DFT results

rhombohedral Ni₂Pt₃Co₂ (space group R3m)
functional: PBEsol
magnetic moment: 0.82 μB per atom